Computed values

Q: What does PBE0-D3(BJ) give for gaseous HfCp2Cl2?
A: The molecular dipole moment is 4.44 D, the E_HOMO is -6.93 eV, the computed HOMO-LUMO gap is 5.45 eV, the zero-point vibrational energy (ZPVE) is 452.5 kJ mol⁻¹ and the standard molar entropy at 298 K is 475 J/(mol K).

Task: estimate the r2SCAN + SOC + Boltzmann transport with a constant mean free path result for TaN in P-62m (r2SCAN structure) (remark: not checked against measurements).
Answer: orbital magnetoresistance with the field perpendicular to the current (three-axis average, field × mean free path = 100 T nm) 0.35 %, orbital magnetoresistance with the field perpendicular to the current (three-axis average, field × mean free path = 1000 T nm) 23 %, orbital contribution to the longitudinal magnetoresistance at Bλ = 100 T nm, averaged over x, y and z 0.032 % and orbital contribution to the longitudinal magnetoresistance at Bλ = 1000 T nm, averaged over x, y and z 1.3 %